Relaxed structures from a DFT study of Zn on Si's site at the 90° Shockley partial in Si (Fd-3m)

They can include metastable forms and reference structures, such as a clean host or a free molecule. Learned potentials proposed many of the starting structures, and made any amorphous part.

The defect in the dipole's cell (Si575Zn, charge -1, net moment 1 μB), relaxed in r2SCAN:
576
Lattice="18.8602 -18.9094 0.0129 21.0645 18.9094 -0.0214 0 0 15.3992" pbc="T T T"
Si 19.645 -16.15 0.017
Si 21.831 -15.347 0.018
Si 15.063 -13.011 0.007
Si 21.739 -12.989 0.012
Si 17.284 -12.209 0.012
Si 23.923 -12.157 0.012
Si 10.542 -9.901 0.007
Si 17.259 -9.843 0.01
Si 23.901 -9.815 0.009
Si 19.485 -9.054 0.01
Si 19.519 -6.693 0.011
Si 26.132 -6.689 0.002
Si 8.26 -5.891 0.007
Si 15.066 -5.905 0.004
Si 21.747 -5.899 0.009
Si 28.344 -5.917 0.025
Si 28.393 -3.57 0.033
Si 34.825 -3.648 -0.003
Si 15.167 -3.537 0.004
Si 21.855 -3.54 0.01
Si 3.683 -2.757 0.019
Si 17.44 -2.759 0.005
Si 24.089 -2.745 0.004
Si 17.737 -0.409 0.014
Si 1.087 0.396 0.03
Si 19.976 0.397 -0.004
Si 20.253 2.747 0.007
Si 26.986 2.715 0
Si 34.031 2.685 0.002
Si 7.34 2.792 0.001
Si 13.741 2.895 0.017
Si 29.276 3.395 0.041
Si 22.502 3.542 0.006
Si 36.233 3.534 0.008
Si 15.949 3.606 0.008
Si 29.332 5.787 0.026
Si 16.012 5.942 0.011
Si 22.613 5.901 0.004
Si 18.223 6.709 0.004
Si 24.858 6.675 0.005
Si 24.89 9.042 0.002
Si 11.643 9.069 -0.008
Si 18.248 9.055 0.007
Si 13.848 9.833 0.026
Si 20.456 9.847 -0.001
Si 27.127 9.824 0.011
Si 20.424 12.202 -0.002
Si 27.102 12.2 -0.001
Si 16.029 12.932 -0.005
Si 22.633 12.994 -0.005
Si 22.54 15.352 -0.007
Si 18.118 16.127 -0.006
Si 3.352 -0.398 0.08
Si 7.632 0.428 0.07
Si 13.828 12.167 0.059
Si 30.607 -2.839 0.163
Si 13.348 0.612 0.263
Si 31.173 -0.601 0.682
Si 11.134 0.616 1.255
Si 33.368 -0.617 1.68
Si 11.72 -3.431 1.804
Si 10.576 2.869 1.759
Si 16.336 -16.149 1.943
Si 18.533 -15.346 1.946
Si 18.421 -12.99 1.935
Si 25.024 -12.956 1.922
Si 13.888 -12.269 1.931
Si 20.628 -12.197 1.935
Si 13.888 -9.875 1.925
Si 20.598 -9.841 1.932
Si 27.187 -9.813 1.908
Si 9.428 -9.058 1.934
Si 16.128 -9.07 1.936
Si 29.405 -9.087 1.928
Si 22.805 -9.039 1.935
Si 29.402 -6.767 1.935
Si 9.435 -6.651 1.925
Si 16.165 -6.692 1.94
Si 22.836 -6.688 1.933
Si 18.412 -5.91 1.937
Si 25.051 -5.903 1.927
Si 11.686 -5.833 1.866
Si 25.144 -3.551 1.93
Si 4.836 -3.535 1.948
Si 18.518 -3.546 1.941
Si 33.76 -2.907 1.937
Si 20.769 -2.752 1.932
Si 14.056 -2.705 1.907
Si 21.043 -0.4 1.917
Si 27.62 -0.421 1.887
Si 23.311 0.393 1.87
Si 37.723 0.4 1.922
Si 23.592 2.744 1.933
Si 4.078 2.762 1.933
Si 16.961 2.755 1.937
Si 32.714 3.365 1.908
Si 19.187 3.544 1.934
Si 25.873 3.492 1.93
Si 6.228 3.61 1.905
Si 12.709 3.732 1.921
Si 32.712 5.781 1.908
Si 19.293 5.9 1.93
Si 25.977 5.868 1.924
Si 12.731 6.04 1.931
Si 14.946 6.743 1.935
Si 21.517 6.696 1.928
Si 8.341 6.773 1.862
Si 28.258 9.026 1.939
Si 14.951 9.071 1.947
Si 21.554 9.056 1.927
Si 17.154 9.844 1.932
Si 23.779 9.845 1.925
Si 17.122 12.185 1.934
Si 23.756 12.21 1.923
Si 19.313 12.985 1.925
Si 25.98 13.008 1.924
Si 19.219 15.335 1.92
Si 21.403 16.142 1.918
Si 21.091 18.501 1.93
Si 31.595 -6.003 2.023
Si 27.361 -2.776 1.96
Si 7.06 -2.708 1.955
Si 14.528 -0.376 2.009
Si 4.483 0.415 2
Si 16.745 0.4 1.962
Si 30.344 2.662 2.018
Si 28.241 6.63 1.951
Si 31.579 -3.678 2.096
Si 6.796 -0.34 2.106
Si 29.818 0.348 2.326
Si 11.233 -0.344 3.462
Si 34.265 0.335 3.689
Si 9.468 3.687 3.694
Si 26.09 -9.063 3.841
Si 12.773 -9.041 3.842
Si 12.791 -6.64 3.822
Si 10.66 -2.652 3.752
Si 24.297 -0.4 3.826
Si 36.575 -0.418 3.79
Si 1.111 0.405 3.849
Si 26.516 0.374 3.779
Si 33.978 2.702 3.813
Si 13.68 2.783 3.828
Si 36.207 3.525 3.83
Si 22.621 5.905 3.85
Si 9.449 6.012 3.765
Si 31.603 6.62 3.844
Si 24.868 6.685 3.844
Si 24.906 9.061 3.846
Si 20.415 12.193 3.85
Si 27.144 12.254 3.845
Si 22.622 12.985 3.846
Si 22.523 15.341 3.842
Si 18.113 16.144 3.841
Si 19.654 -16.146 3.87
Si 21.838 -15.341 3.871
Si 15.06 -13.018 3.852
Si 21.734 -12.99 3.861
Si 17.284 -12.218 3.858
Si 23.926 -12.191 3.857
Si 10.544 -9.883 3.857
Si 17.261 -9.853 3.857
Si 23.891 -9.847 3.856
Si 19.486 -9.062 3.857
Si 19.521 -6.701 3.857
Si 26.095 -6.736 3.852
Si 28.31 -6.031 3.858
Si 15.053 -5.875 3.862
Si 21.746 -5.903 3.857
Si 8.324 -5.811 3.86
Si 28.334 -3.724 3.867
Si 34.824 -3.617 3.888
Si 15.127 -3.497 3.869
Si 21.851 -3.548 3.853
Si 8.313 -3.394 3.852
Si 3.659 -2.764 3.863
Si 24.078 -2.755 3.851
Si 17.42 -2.745 3.867
Si 3.341 -0.404 3.87
Si 17.72 -0.395 3.924
Si 13.429 0.424 3.901
Si 19.991 0.395 3.876
Si 20.256 2.748 3.861
Si 26.977 2.704 3.876
Si 7.297 2.894 3.856
Si 22.501 3.541 3.854
Si 15.895 3.555 3.857
Si 29.346 5.815 3.906
Si 15.987 5.908 3.86
Si 18.204 6.686 3.853
Si 11.64 6.778 3.853
Si 18.236 9.035 3.853
Si 11.637 9.099 3.861
Si 13.855 9.822 3.88
Si 20.444 9.837 3.852
Si 27.146 9.863 3.852
Si 13.841 12.145 3.914
Si 16.023 12.952 3.867
Si 30.468 -2.862 4.032
Si 29.322 3.414 3.98
Si 7.706 0.604 4.122
Si 29.91 -0.61 4.536
Si 9.909 0.608 5.124
Si 27.695 -0.606 5.53
Si 10.444 2.853 5.628
Si 11.71 -3.44 5.737
Si 33.417 -0.429 5.72
Si 37.704 0.394 5.708
Si 8.356 6.753 5.715
Si 21.109 18.51 5.744
Si 16.298 -16.157 5.783
Si 18.507 -15.358 5.79
Si 18.412 -12.999 5.787
Si 25.023 -12.941 5.796
Si 13.937 -12.215 5.779
Si 20.621 -12.208 5.787
Si 20.587 -9.852 5.786
Si 13.913 -9.838 5.767
Si 27.195 -9.823 5.761
Si 9.428 -9.056 5.785
Si 16.148 -9.053 5.78
Si 22.795 -9.057 5.78
Si 29.4 -9.058 5.797
Si 9.434 -6.653 5.783
Si 16.18 -6.685 5.777
Si 22.819 -6.711 5.783
Si 29.398 -6.735 5.806
Si 31.603 -5.993 5.848
Si 18.425 -5.907 5.781
Si 25.029 -5.938 5.778
Si 11.681 -5.838 5.761
Si 25.093 -3.602 5.781
Si 4.82 -3.548 5.778
Si 18.533 -3.548 5.78
Si 27.303 -2.889 5.773
Si 20.784 -2.751 5.781
Si 33.707 -2.792 5.787
Si 7.032 -2.711 5.769
Si 14.017 -2.699 5.818
Si 21.065 -0.401 5.793
Si 4.325 0.408 5.821
Si 16.585 0.406 5.847
Si 23.304 0.404 5.775
Si 16.942 2.749 5.786
Si 4.087 2.773 5.781
Si 23.591 2.755 5.781
Si 19.173 3.538 5.779
Si 25.866 3.527 5.78
Si 32.857 3.5 5.778
Si 6.241 3.633 5.8
Si 12.656 3.587 5.755
Si 12.7 5.933 5.764
Si 19.288 5.897 5.778
Si 25.967 5.894 5.777
Si 32.779 5.874 5.769
Si 14.912 6.699 5.786
Si 21.515 6.689 5.773
Si 28.225 6.665 5.8
Si 14.934 9.039 5.802
Si 21.552 9.049 5.773
Si 28.253 9.05 5.781
Si 17.144 9.814 5.779
Si 23.777 9.837 5.77
Si 17.123 12.154 5.776
Si 23.751 12.201 5.767
Si 19.308 12.987 5.773
Si 25.971 13 5.766
Si 19.22 15.344 5.768
Si 21.407 16.146 5.767
Si 31.58 -3.67 5.906
Si 6.532 -0.375 5.882
Si 14.263 -0.336 5.947
Si 30.629 2.682 5.881
Si 31.231 0.376 6.184
Si 9.816 -0.374 7.309
Si 26.781 0.34 7.549
Si 10.41 -2.684 7.595
Si 24.457 -0.405 7.645
Si 34.52 0.371 7.607
Si 9.465 3.679 7.588
Si 9.44 6.003 7.642
Si 19.649 -16.149 7.712
Si 21.835 -15.346 7.715
Si 15.069 -13.002 7.712
Si 21.739 -12.989 7.713
Si 17.29 -12.205 7.714
Si 23.923 -12.157 7.712
Si 10.547 -9.874 7.713
Si 17.261 -9.84 7.711
Si 23.9 -9.815 7.709
Si 12.783 -9.06 7.695
Si 19.487 -9.052 7.711
Si 26.107 -9.031 7.687
Si 12.814 -6.674 7.673
Si 19.521 -6.691 7.712
Si 26.131 -6.691 7.703
Si 8.261 -5.888 7.708
Si 15.069 -5.9 7.704
Si 21.749 -5.899 7.71
Si 28.343 -5.921 7.727
Si 28.39 -3.575 7.737
Si 34.812 -3.635 7.686
Si 8.188 -3.514 7.697
Si 15.168 -3.533 7.704
Si 21.856 -3.54 7.711
Si 3.684 -2.756 7.719
Si 17.442 -2.758 7.705
Si 24.092 -2.747 7.704
Si 17.738 -0.408 7.714
Si 36.729 -0.412 7.664
Si 1.09 0.397 7.729
Si 19.977 0.397 7.697
Si 20.247 2.747 7.703
Si 27.018 2.702 7.667
Si 34.01 2.706 7.715
Si 7.342 2.792 7.701
Si 13.738 2.895 7.718
Si 29.333 3.433 7.73
Si 22.492 3.545 7.7
Si 36.224 3.542 7.702
Si 15.946 3.606 7.709
Si 29.353 5.831 7.712
Si 16.011 5.942 7.711
Si 22.609 5.903 7.701
Si 31.606 6.634 7.695
Si 11.644 6.747 7.685
Si 18.222 6.708 7.704
Si 24.853 6.682 7.701
Si 24.888 9.048 7.698
Si 11.642 9.07 7.694
Si 18.247 9.054 7.706
Si 13.848 9.832 7.728
Si 20.455 9.848 7.699
Si 27.122 9.84 7.703
Si 20.424 12.203 7.696
Si 27.1 12.211 7.694
Si 16.023 12.94 7.69
Si 22.633 12.995 7.694
Si 22.541 15.354 7.692
Si 18.108 16.133 7.69
Si 3.354 -0.397 7.78
Si 7.633 0.428 7.77
Si 13.826 12.166 7.763
Si 30.603 -2.839 7.867
Si 13.347 0.612 7.964
Si 31.138 -0.593 8.378
Si 11.134 0.616 8.956
Si 33.349 -0.61 9.369
Si 11.721 -3.43 9.505
Si 10.576 2.868 9.46
Si 16.342 -16.15 9.631
Si 18.537 -15.346 9.636
Si 18.422 -12.989 9.637
Si 25.025 -12.955 9.623
Si 13.891 -12.265 9.636
Si 20.629 -12.196 9.636
Si 13.89 -9.871 9.628
Si 20.599 -9.84 9.633
Si 27.188 -9.811 9.609
Si 9.429 -9.052 9.642
Si 16.13 -9.068 9.638
Si 29.405 -9.083 9.63
Si 22.807 -9.037 9.635
Si 29.403 -6.762 9.64
Si 16.166 -6.691 9.641
Si 22.838 -6.687 9.634
Si 9.436 -6.646 9.629
Si 18.413 -5.909 9.638
Si 25.053 -5.9 9.629
Si 11.687 -5.83 9.568
Si 4.836 -3.536 9.648
Si 18.52 -3.544 9.641
Si 25.147 -3.548 9.632
Si 33.754 -2.9 9.63
Si 20.771 -2.75 9.633
Si 14.057 -2.704 9.608
Si 21.049 -0.399 9.616
Si 27.623 -0.415 9.597
Si 23.321 0.394 9.569
Si 37.72 0.399 9.613
Si 23.601 2.746 9.609
Si 4.079 2.762 9.632
Si 16.961 2.755 9.638
Si 32.721 3.374 9.633
Si 19.187 3.545 9.634
Si 25.885 3.497 9.606
Si 6.229 3.611 9.604
Si 12.708 3.732 9.623
Si 32.715 5.789 9.62
Si 19.294 5.9 9.629
Si 25.978 5.874 9.612
Si 12.732 6.04 9.632
Si 14.946 6.742 9.636
Si 21.517 6.696 9.627
Si 28.234 6.655 9.639
Si 8.342 6.775 9.563
Si 28.256 9.042 9.621
Si 14.952 9.07 9.648
Si 21.554 9.056 9.626
Si 17.154 9.845 9.629
Si 23.779 9.846 9.624
Si 17.121 12.186 9.626
Si 23.756 12.21 9.622
Si 19.313 12.986 9.622
Si 25.98 13.008 9.624
Si 19.218 15.336 9.613
Si 21.403 16.142 9.614
Si 21.089 18.501 9.624
Si 31.595 -5.996 9.727
Si 27.363 -2.77 9.662
Si 7.061 -2.708 9.655
Si 14.528 -0.375 9.71
Si 4.484 0.415 9.7
Si 16.745 0.4 9.662
Si 30.35 2.683 9.724
Si 31.575 -3.669 9.805
Si 6.796 -0.34 9.805
Si 29.814 0.372 10.038
Si 11.233 -0.344 11.162
Si 34.271 0.319 11.384
Si 9.467 3.687 11.395
Si 26.095 -9.053 11.541
Si 12.769 -9.046 11.546
Si 12.791 -6.644 11.524
Si 10.66 -2.653 11.453
Si 24.31 -0.394 11.529
Si 36.578 -0.426 11.482
Si 1.109 0.404 11.545
Si 26.527 0.395 11.485
Si 26.975 2.733 11.549
Si 34.014 2.685 11.512
Si 13.682 2.783 11.528
Si 22.516 3.539 11.545
Si 36.228 3.519 11.519
Si 22.625 5.903 11.546
Si 9.449 6.012 11.465
Si 24.872 6.682 11.542
Si 24.908 9.058 11.543
Si 20.416 12.192 11.547
Si 27.145 12.248 11.545
Si 22.623 12.984 11.545
Si 22.523 15.34 11.54
Si 18.119 16.139 11.537
Si 19.653 -16.146 11.566
Si 21.837 -15.34 11.569
Si 15.058 -13.025 11.556
Si 21.736 -12.988 11.561
Si 17.281 -12.22 11.56
Si 23.928 -12.187 11.557
Si 10.544 -9.896 11.562
Si 17.26 -9.854 11.558
Si 23.896 -9.842 11.556
Si 19.486 -9.061 11.558
Si 19.522 -6.701 11.557
Si 26.105 -6.722 11.553
Si 28.32 -6.007 11.561
Si 15.051 -5.877 11.563
Si 21.747 -5.901 11.557
Si 8.323 -5.811 11.562
Si 28.352 -3.691 11.573
Si 34.83 -3.623 11.576
Si 15.127 -3.498 11.57
Si 21.854 -3.545 11.554
Si 8.312 -3.394 11.553
Si 3.659 -2.766 11.563
Si 17.42 -2.745 11.567
Si 24.081 -2.748 11.551
Si 3.34 -0.406 11.569
Si 17.722 -0.395 11.622
Si 13.429 0.424 11.601
Si 19.994 0.395 11.574
Si 20.266 2.748 11.555
Si 7.295 2.894 11.556
Si 15.897 3.554 11.558
Si 29.319 5.829 11.575
Si 15.989 5.907 11.56
Si 31.587 6.603 11.554
Si 18.205 6.687 11.553
Si 11.64 6.778 11.553
Si 18.237 9.036 11.551
Si 11.638 9.099 11.561
Si 13.855 9.823 11.58
Si 20.445 9.836 11.551
Si 27.149 9.856 11.552
Si 13.842 12.146 11.613
Si 16.026 12.948 11.561
Si 30.485 -2.808 11.738
Si 29.285 3.459 11.654
Si 7.705 0.603 11.822
Si 29.959 -0.522 12.278
Si 9.908 0.608 12.824
Si 27.722 -0.566 13.243
Si 10.444 2.853 13.327
Si 11.71 -3.442 13.438
Si 33.455 -0.475 13.425
Si 37.705 0.389 13.405
Si 8.356 6.755 13.414
Si 21.109 18.508 13.442
Si 16.303 -16.161 13.483
Si 18.51 -15.361 13.489
Si 18.411 -13.001 13.487
Si 25.023 -12.94 13.495
Si 13.906 -12.247 13.478
Si 20.621 -12.207 13.487
Si 13.902 -9.861 13.467
Si 20.589 -9.85 13.485
Si 27.196 -9.82 13.461
Si 9.425 -9.064 13.486
Si 16.139 -9.064 13.479
Si 22.797 -9.053 13.48
Si 29.4 -9.055 13.495
Si 9.433 -6.66 13.483
Si 16.176 -6.693 13.477
Si 22.823 -6.705 13.483
Si 29.401 -6.731 13.505
Si 31.604 -5.985 13.544
Si 18.421 -5.911 13.481
Si 25.034 -5.926 13.478
Si 11.679 -5.841 13.461
Si 4.82 -3.553 13.479
Si 18.532 -3.551 13.48
Si 25.104 -3.588 13.481
Si 27.313 -2.855 13.474
Si 20.782 -2.751 13.48
Si 33.734 -2.823 13.49
Si 7.03 -2.712 13.469
Si 14.016 -2.7 13.518
Si 21.065 -0.401 13.491
Si 4.322 0.408 13.521
Si 16.586 0.405 13.546
Si 23.304 0.406 13.474
Si 16.949 2.749 13.485
Zn 30.527 2.702 13.549
Si 4.082 2.773 13.481
Si 23.596 2.757 13.48
Si 32.869 3.379 13.459
Si 19.183 3.537 13.477
Si 25.869 3.525 13.478
Si 6.237 3.633 13.5
Si 12.656 3.586 13.455
Si 32.749 5.786 13.465
Si 12.701 5.932 13.463
Si 19.292 5.897 13.477
Si 25.967 5.891 13.477
Si 14.913 6.699 13.485
Si 21.52 6.686 13.473
Si 28.227 6.65 13.503
Si 14.936 9.039 13.501
Si 21.554 9.047 13.473
Si 28.253 9.036 13.485
Si 17.146 9.814 13.477
Si 23.78 9.832 13.471
Si 17.125 12.154 13.474
Si 23.751 12.197 13.467
Si 19.31 12.983 13.472
Si 25.973 12.992 13.468
Si 19.223 15.339 13.467
Si 21.409 16.145 13.466
Si 31.587 -3.659 13.6
Si 6.53 -0.376 13.582
Si 14.264 -0.337 13.647
Si 31.355 0.416 13.931
Si 9.815 -0.375 15.008
Si 10.409 -2.685 15.294
Si 24.451 -0.403 15.346
Si 26.766 0.356 15.254
Si 34.545 0.353 15.314
Si 9.464 3.679 15.286
Si 9.44 6.003 15.341
Si 12.775 -9.072 15.392
Si 26.107 -9.03 15.386
Si 12.81 -6.683 15.371
Si 8.187 -3.516 15.396
Si 36.748 -0.42 15.37
Si 31.585 6.597 15.383
Si 11.644 6.746 15.383
